First-principles data

Calculations on 3-ML H-MoTe2 with AbA/CaC/AbA interlayer registry (sites lettered from the bottom, anions in capitals) with HSE06 on r2SCAN+rVV10 geometries (remark: not checked against measurements) yield a valence band maximum relative to the vacuum above (at K) of -5.201 eV, a share of the valence band maximum on layer 1 from the bottom of 49 %, a share of the valence band maximum on layer 2 from the bottom of 1 %, a share of the valence band maximum on layer 3 from the bottom of 49 %, a conduction band minimum relative to the vacuum above (at 0.60 of the way from Γ to K) of -3.779 eV and a share of the conduction band minimum on layer 1 from the bottom of 22 %.

Calculations on the gas-phase oxidative addition of CH4 to Ni(CO)3 to form NiH(CH3)(CO)3 with ωB97M-V//ωB97X-D3(BJ) (remark: this method missed its lab check on transition metals' reaction enthalpies; a species has a lower, rearranged form; the path may end in a higher isomer of the product) yield a reaction enthalpy at 298 K of 133.0 kJ/mol, a Gibbs energy of reaction at 100 °C and 1 bar of 185.1 kJ/mol, a Gibbs energy of reaction at 200 °C and 1 bar of 199.0 kJ/mol, a Gibbs energy of reaction at 300 °C and 1 bar of 212.5 kJ/mol and a Gibbs energy of reaction at 400 °C and 1 bar of 225.8 kJ/mol.

With PBEsol ΔSCF on r2SCAN+rVV10 geometries, we obtain for a surface Ni atom (bonded to H, 6 Al and 3 Ni, and to As of the adsorbate; level with the adsorbate-free surface's top heavy atom; one of 2 alike) beside reacted AsH3 (split into AsH (on Al and Ni) and 2 × H (on Ni)) on bare NiAl(110) (coverage 1.08 per nm²) (remark: its lab check passed, but had no case like this; other products may be lower) a core-level Ni 2p3/2 binding energy (from the Fermi level, calibrated to one measured line) of 852.88 eV and a core-level Ni 2p3/2 binding-energy shift (relative to the substrate's own line) of 0.01 eV.

Calculations on star-C4 adsorbed on Ru(10-15) (star-C4: three bare carbon atoms around a fourth) with rev-vdW-DF2 yield a net Bader charge on the adsorbate of -1.46 e, a work function change on adsorption (one adsorbate per 1.35 nm²) of 0.16 eV and a highest harmonic wavenumber of the adsorbate of 1158 cm-1.

Calculations on dissociative electron attachment to gas-phase SnF2I yielding SnFI⁻ + F with B2GP-PLYP-D3(BJ)//ωB97X-D3(BJ) (remark: not checked against measurements) yield a thermochemical threshold energy at 0 K of 1.37 eV.

Calculations on gaseous BCl3(OMe2) (name: trichloro(dimethyl ether)boron) with binary-encounter-Bethe (BEB) theory on Hartree-Fock orbitals with an ωB97M-V threshold (remark: not checked against measurements) yield a total electron-impact ionization cross section at 100 eV of 17.3 Å², a total electron-impact ionization cross section at 200 eV of 13.7 Å², a total electron-impact ionization cross section at 500 eV of 8.01 Å² and a total electron-impact ionization cross section at 1000 eV of 4.84 Å².

With LAK on r2SCAN geometries, we obtain for an O atom (bonded to 2 In and 1 Zn; 3.74 Å from the defect) at an O vacancy holding two H (charge 0; as two H on metals; the missing O was bonded to 2 In and 1 Ga; nearest metals Ga at 1.9 Å, In at 2.0 Å, In at 2.5 Å, Zn at 3.1 Å and Ga at 3.4 Å) in amorphous InGaZnO4 (cooled at 3 K/ps) (remark: such values missed their lab check; a learned potential made the glass) a quadrupole coupling C_Q of ¹⁷O of 4.32 MHz.

With ωB97X-D3(BJ), we obtain for the reactant complex of the gas-phase abstraction Co(acac)2 + H → Co(CH3C(O)CHC(CH2)O)(acac) + H2 (quintet; acac: acetylacetonate) a C-H distance (bond that the reaction breaks) of 1.10 Å, a C-H Mayer bond order (bond that the reaction breaks) of 0.96, a H-H distance (bond that the reaction forms) of 3.69 Å and a H-H Mayer bond order (bond that the reaction forms) of 0.00.

With RPBE//rev-vdW-DF2, we obtain for the loss of one Cl atom from adsorbed HfCl3 to the Hf/N-terminated HfN(100) surface, leaving HfCl2* and Cl* (remark: this method puts whole depositions too far uphill; the program warned about an electronic state) a reaction energy (each species adsorbed separately) of -0.29 eV.

Calculations on one impact of a neutral 25 eV Ar atom on clean Si(100)-p(2×2) (buckled dimers) + 13.5 F/nm² (incident along the normal, on a line that passes 1.99 Å from F 0.9 Å above the top and 1.23 Å from F 0.2 Å below the top, slab at 0 K, at the moment of the greatest force on the projectile) with r2SCAN molecular dynamics (remark: one trajectory, not a mean) yield a force on the projectile of 15.5 eV/Å, a distance from the projectile to the nearest F atom of 1.77 Å, a depth of the projectile (below the host's highest atom, negative above it) of -0.70 Å and a kinetic energy of the projectile of 16.41 eV.

With r2SCAN + Boltzmann transport with a constant mean free path, we obtain for hexagonal ScPdSn (space group P-62c, No. 190) (r2SCAN structure) (remark: this method missed its lab check; the bands' parts of the mean Hall coefficient nearly cancel, so unequal scattering could change even its sign; so anisotropic that a polycrystal's value can lie far from the mean) an apparent carrier density from the size of the mean Hall coefficient at 295 K of 3.03 ×10²² cm⁻³ and a Hall mobility at 295 K per nm of mean free path of 0.494 cm²/(V s).

With r2SCAN meta-GGA, we obtain for the Zr-C pair (Zr on Cu's site and interstitial C) in Cu (space group Fm-3m) (108-site supercell, 4.10 Å apart, sharing 1 host neighbour, C beside 6 Cu) a shortest C-Cu distance of 1.88 Å.

With rev-vdW-DF2, we obtain for AlH(CH3)Br adsorbed on Al/Sc-terminated Al3Sc(111) (remark: some starts fell apart, so it may be short-lived) a Al-C bond length within the adsorbate of 1.96 Å, a C-H bond length within the adsorbate of 1.10 Å and a Al-H bond length within the adsorbate of 1.91 Å.

Calculations on an isolated pair of neutral Mn and Cs atoms (lowest electronic state found, relative to the separate atoms) with scalar-relativistic Hartree-Fock (remark: not checked against measurements) yield an interaction energy (2.2 Å apart) of 4.884 eV, an interaction energy (2.4 Å apart) of 3.191 eV, an interaction energy (2.6 Å apart) of 2.239 eV, an interaction energy (2.8 Å apart) of 1.634 eV, an interaction energy (3 Å apart) of 1.160 eV and an interaction energy (3.25 Å apart) of 0.756 eV.

With HSE06 on r2SCAN+rVV10 geometries, we obtain for a free-standing (101) film of 8 cation layers cut from polar orthorhombic (Pca21) Hf0.5Zr0.5O2 (polar axis c, Hf and Zr in alternate planes, with 1 × (O replaced by 2 F) on each face per 37 Å² cell) (remark: this method missed its lab check; it may have no barrier to the lower form; only metastable; the k-mesh can miss a band edge) an ionisation energy (from the bulk band edge, polarization's positive face) of 8.24 eV and an ionisation energy (from the bulk band edge, polarization's negative face) of 10.23 eV.

With DD-PBE0 on HSE06 geometries, we obtain for a Va_In center in bixbyite indium sesquioxide (space group Ia-3, No. 206) (charge 0, spin 1/2, on the In site with 6 O at a mean 2.19 Å, about C2 symmetry, nucleus: In with 6 O at 2.07 to 2.28 Å, 4.43 Å from the atom with the most spin, mean of 2 alike) (remark: the isotropic part lacks core polarization) an isotropic ¹¹⁵In hyperfine coupling a of -2.08 MHz and an axial ¹¹⁵In hyperfine coupling b (A∥ = a + 2b) of 0.15 MHz.

Calculations on the reaction TaF3(OH)(g) + e⁻ → TaF3⁻(g) + OH(g) with B2GP-PLYP-D3(BJ)//ωB97X-D3(BJ) (remark: not checked against measurements) yield a thermochemical threshold energy at 0 K of 4.01 eV.

Calculations on the aqueous cleavage of the Si-O bond of SiF3-OAs(OH)2 (a cluster model of arsenic-doped oxide) by F⁻ (3 further explicit waters, etchant at 1 mol/L, associative path) with ωB97M-V/SMD//B3LYP-D4 (remark: this method missed its lab check) yield a Gibbs energy of the reactant complex relative to the separated reactants (25 °C) of 20.4 kJ/mol, a Gibbs energy of the first transition state relative to the separated reactants (Si-F forms, 25 °C) of 22.2 kJ/mol, a Gibbs energy of the first intermediate relative to the separated reactants (adduct, 25 °C) of -29.5 kJ/mol, a Gibbs energy of the second transition state relative to the separated reactants (Si-O forms, 25 °C) of -5.7 kJ/mol, a Gibbs energy of the second intermediate relative to the separated reactants (adduct, 25 °C) of -21.8 kJ/mol and a Gibbs energy of the third transition state relative to the separated reactants (3 H transfers, 25 °C) of 10.5 kJ/mol.

Calculations on the gas-phase reaction Ba(iPrCp)2 → Ba(iPrCp) + iPrCp with r2SCAN-D4//PBE0-D3(BJ) (remark: not checked against measurements) yield a bond dissociation enthalpy at 298 K of 356.8 kJ/mol.

Calculations on a Fe_Sn center in cassiterite (stannic oxide) (charge +1, spin 3/2, about D2h symmetry, nucleus: O with 1 Fe at 1.90 Å and 2 Sn at 2.12 to 2.15 Å, 1.9 Å from the atom with the most spin, mean of 4 alike) with r2SCAN on HSE06 geometries (remark: the ground state is unsure) yield a quadrupole coupling eQVzz/h of ¹⁷O of 6.86 MHz and a net spin on the atom (in its Voronoi cell) of 0.052 electrons.

Calculations on Si (Fd-3m) with Ge on 1.85% of the Si sites (9.2×10²⁰ cm⁻³) (periodic array of neutral dopants, at the undoped r2SCAN lattice, no spin-orbit coupling) with r2SCAN meta-GGA (remark: not checked against measurements) yield a number of free carriers per dopant in the host's bands of 0.00.

Calculations on an isolated K⁰–As⁰ atom pair (lowest electronic state found, head-on collision, by centre-of-mass energy) with scalar-relativistic PBE0 (remark: not checked against measurements) yield a distance of closest approach (at 1 eV) of 2.190 Å, a distance of closest approach (at 3 eV) of 1.945 Å, a distance of closest approach (at 10 eV) of 1.603 Å, a distance of closest approach (at 30 eV) of 1.320 Å, a distance of closest approach (at 100 eV) of 1.028 Å and a distance of closest approach (at 300 eV) of 0.761 Å.

With r2SCAN with HSE06 band edges, we obtain for a Pd_Hf center in monoclinic hafnium dioxide (remark: less sure for a partly filled d or f shell; the host's gap may be too narrow) a transition level above valence band (-2/-3) of 4.32 eV and a transition level below conduction band (-2/-3) of 1.36 eV.

Calculations on the second transition state in the aqueous cleavage of the Si-O bond of Si(OH)3-OH by HO2⁻ (keeping its O-O bond) (3 further explicit waters, etchant at 1 mol/L, associative path; at this point: Si-O breaks and H transfer) with B3LYP-D4/C-PCM yield a Si-O distance (bond to the leaving group) of 2.008 Å and a magnitude of the imaginary frequency of 181 cm-1.

Calculations on one Ne atom on free-standing monolayer 1T-HfS2 with one S vacancy in the upper face (at the transition state for passing through) with r2SCAN+rVV10 yield a largest displacement of an atom of the sheet of 0.44 Å, a deformation energy of the sheet of 1.18 eV and a net spin moment of 0.00 μB.

With r2SCAN meta-GGA, we obtain for interstitial F in amorphous In-Ga-Zn oxide (In:Ga:Zn = 1:1:2) (at a site where it rests at charge -1 as a fluoride ion, with F bonded to Zn at 2.27 Å, In at 2.29 Å, In at 2.31 Å, Fermi level at the conduction band minimum, against ½F2) (remark: a learned potential made the glass; not checked against measurements; one site in one model) a formation energy (charge -1) of -3.26 eV.

Calculations on the etch step (*Ge)2(*GeH)GeH + HF(g) → (*Ge)(*GeH)GeHF + *GeH (HF breaking the Ge-Ge back bond) on H/Ge(100)-(2×1) with H-Ge-Ge-H dimers (1.28 nm² cell) with rev-vdW-DF2//r2SCAN+rVV10 (remark: not checked against measurements) yield an adsorption energy before reaction (negative if bound) of -0.21 eV and a reaction energy (from the separated reactants to the product) of 0.40 eV.

With transition-state theory on ωB97M(2)//PBE0-D3(BJ), we obtain for the gas-phase reaction Nb(NMe2)5 → NbH(NMe2)4 + MeN=CH2 (remark: not checked against measurements; the saddle lies below the separated products) a log10 of the high-pressure rate constant in s⁻¹ (200 °C) of -3.4, a log10 of the high-pressure rate constant in s⁻¹ (300 °C) of -0.5 and a log10 of the high-pressure rate constant in s⁻¹ (400 °C) of 1.6.

Calculations on the gas-phase dissociative ionization e⁻ + B(NHMe)3 → B(NHMe)2⁺ + NHMe + 2 e⁻ with PBE0-D3(BJ)//ωB97X-D3(BJ) (remark: not checked against measurements) yield a thermochemical threshold energy at 0 K of 10.32 eV.

With rev-vdW-DF2, we obtain for the reaction CCHCO* → CHC* + CO* on Ni(111) (remark: not checked against measurements) a reaction energy (each species adsorbed separately) of -0.96 eV.

With LAK on r2SCAN geometries, we obtain for an O atom (bonded to 3 In and 1 Zn; 2.70 Å from the defect) at interstitial H (charge +1; as a hydroxyl; nearest metals Zn at 2.4 Å, In at 2.5 Å, Zn at 2.5 Å, In at 2.6 Å and In at 2.6 Å) in amorphous In-Ga-Zn-O (In:Ga:Zn = 4:2:3) (remark: such values missed their lab check; a learned potential made the glass) a quadrupole coupling C_Q of ¹⁷O of 2.28 MHz.

Calculations on gaseous Ir(OMe)2 (name: dimethoxoiridium) with PBE0-D3(BJ)//ωB97X-D3(BJ) (remark: not checked against measurements) yield an anion vertical detachment energy of 1.97 eV.